Q: What does r²SCAN give for the (103) surface plane of KRh$_{2}$P$_{2}$ (space group I4/mmm) (top layer Rh, then P)?
A: The outer atoms move out from slab middle (Rh) is -0.18 Å.

Task: estimate the r²SCAN result for the (10-11) surface plane of Y$_{10}$Ga$_{3}$Sb$_{3}$ (space group P-62m) (top layer a half layer of YGa, then YSb).
Answer: outer atoms move out from slab middle (Y) -0.41 Å and outer atoms move out from slab middle (Ga) -0.25 Å

Task: estimate the r²SCAN result for the (001) surface plane of Pd$_{5}$InSe (space group P4/mmm) (top layer a half layer of Se, then 2 Pd).
Answer: outer atoms move out from slab middle (Se) -0.27 Å

Q: What does r²SCAN give for the (31-1) surface plane of SrGa$_{4}$O$_{7}$ (space group C2/c) (top layer O, then GaO)?
A: The outer atoms move out from slab middle (O) is 0.04 Å.